reaction MoH(Cp)* → Mo(Cp)* + H* on Mo(110)
functional: harmonic transition-state theory on RPBE//rev-vdW-DF2
log10 k_f(200 °C) in s⁻¹: 9.6
log10 k_f(300 °C) in s⁻¹: 10.2
log10 k_f(400 °C) in s⁻¹: 10.6
common logarithm of the rate constant of the back reaction in s⁻¹ per site, at 300 °C and unit coverages: 10.7

Ir(211): cyclo[C(CH3)CH2CH2CH2CH2]* → cyclo[C(CH3)CH2CH2CH2CH]* + H*
functional: harmonic transition-state theory on optB88-vdW//rev-vdW-DF2
remark: the same calculation in rev-vdW-DF2 missed its lab check on barriers
log10 k_f(200 °C) in s⁻¹: 12.3
log10 k_f(300 °C) in s⁻¹: 12.4
log10 k_f(400 °C) in s⁻¹: 12.5
common logarithm of the rate constant of the back reaction in s⁻¹ per site, at 300 °C and unit coverages: 3.7

the reaction P2* → 2 P* on Ni-terminated δ-Ni2Si(100) (axes b < a < c)
functional: harmonic transition-state theory on r²SCAN+rVV10//rev-vdW-DF2
remark: the same calculation in rev-vdW-DF2 missed its lab check on barriers; the saddle has no imaginary mode on a rigid slab; the barrier may be too low, as DFT didn't follow the whole path
log10 k_f(200 °C) in s⁻¹: 10.1
log10 k_f(300 °C) in s⁻¹: 10.6
log10 k_f(400 °C) in s⁻¹: 11.0

the reaction TiNCl* + H* → TiN* + HCl* on N/Ti-terminated TiN(100)
functional: harmonic transition-state theory on r²SCAN+rVV10//rev-vdW-DF2
remark: the same calculation in rev-vdW-DF2 missed its lab check on barriers; freeing the products takes more than this barrier; a lower minimum lies just before the saddle; only an estimate, as no saddle converged; a reactant or product has no intact minimum
log10(k_f/s⁻¹) at 200 °C, per site at unit coverages: -13.1
log10(k_f/s⁻¹) at 300 °C, per site at unit coverages: -8.3
log10(k_f/s⁻¹) at 400 °C, per site at unit coverages: -4.9